compound, system, method, remark, overall reaction energy per atom removed [eV]
ZnF2(110) + 1 ZnF2 unit, "reaction Zn* + 2 F* + HCl(g) → ZnFCl(g) + HF(g) at the added Zn atom (originally bonded to 5 F), lateral cell area of 1.65 nm²", r²SCAN+rVV10, this method missed its lab check on which materials etch, 1.89